Simulation summary

1. Sc15YSr16O40 [Cm]: DFT-r2SCAN magnetic moment per atom 0.0 μB per atom